First-principles data

Q: What does HISS give for a near-interface Ge dangling-bond defect backed by one Ge and two Si at SiO2 on relaxed Si0.5Ge0.5(001) (0.9 Å into the Si0.5Ge0.5 from interface 1, total charge +1, reaction: Ge-H + H on an anion → bare Ge + H2) (remark: one path at one site in one model; the same calculation in HSE06 missed its lab check)?
A: The energy of the transition state relative to the neutral dangling bond alone, H2 in the gas and a hole at the valence edge of Si0.5Ge0.5 is 0.80 eV and the energy of the final state relative to the neutral dangling bond alone, H2 in the gas and a hole at the valence edge of Si0.5Ge0.5 is 0.18 eV.